First-principles data

vacuum-separated HfO2 (011) slab containing 4 cation planes and constructed from the non-centrosymmetric orthorhombic structure (space group Pca2_1), polar axis c, bare by r2SCAN on r2SCAN+rVV10 geometries (remark: not checked against measurements; it may have no barrier to the lower form; only metastable) → vacuum level at the polarization's positive face minus that at its negative face -0.68 eV
P-doped amorphous SiO2 (PSG) with eight Si atoms for every P atom (simulation cell Si32P4O74), reaction P-O + NH3 → P-NH2 + H-O of one molecule with one P-O bond, at the bond with the lowest transition state found by PBE0-D3(BJ) on r2SCAN+rVV10 geometries (remark: barely checked against measurements; the glass is a bond-switching model; probably about 0.2 eV too low, to judge by coupled cluster on molecules; a higher saddle may lie on the way) → activation barrier (from the molecule's lowest state beside the bond) 1.42 eV